formula, system, method, remark, isotropic hyperfine coupling constant of ¹⁷⁷Hf [MHz], dipolar ¹⁷⁷Hf hyperfine coupling constant T (A∥ = a_iso + 2T) [MHz]
monoclinic hafnium oxide, "Cu_i-Zr_Hf, charge +2, spin 1/2, about C1 symmetry, nucleus: Hf with 7 O at 2.04 to 2.23 Å and 1 Cu at 2.55 Å, 2.55 Å from the atom with the most spin, the higher in isotropic coupling's size of 2 such", DD-PBE0 on HSE06 geometries, hardly checked against measurements for such a metal; the isotropic part lacks core polarization, -5.48, -0.31